DFT results

We ran PBEsol ΔSCF on r2SCAN+rVV10 geometries on a surface Cu atom (bonded to 8 Cu, and to F of the adsorbate; 0.1 Å above the adsorbate-free surface's top heavy atom; one of 2 alike) beside adsorbed atomic F on bare Cu(100) (coverage 0.99 per nm²) (remark: its lab check passed, but had no case like this) and found that its binding energy of the Cu 2p3/2 photoemission line (zero at the Fermi level, calibrated using one measured line) is 932.17 eV and its Cu 2p3/2 CLS relative to the substrate component is -0.64 eV.